* SnH⁻ formation by electron attachment to gas-phase SnHF with loss of a neutral fluorine atom: r2SCAN-D4//ωB97X-D3(BJ) (remark: not checked against measurements) E_th (thermochemical, 0 K) 3.63 eV